Computed values

Task: estimate the PBEsol ΔSCF on r2SCAN+rVV10 geometries result for an F atom (bonded to Hf) of intact adsorbed HfF4 on adsorbate-free Mo (110) facet (coverage 0.89 per nm²) (remark: its lab check passed, but had no case like this).
Answer: E$_{B}$(F 1s) (E$_{F}$ = 0, calibrated to one experimental line) 684.64 eV

Q: What does rev-vdW-DF2 give for the reaction SiI2OC(CH3)(CHC(CH3)(O))* → SiIOC(CH3)(CHC(CH3)(O))* + I* on Si-terminated CoSi2(111) (remark: not checked against measurements)?
A: The reaction energy E$_{rxn}$, non-interacting separate adsorbates is -0.28 eV.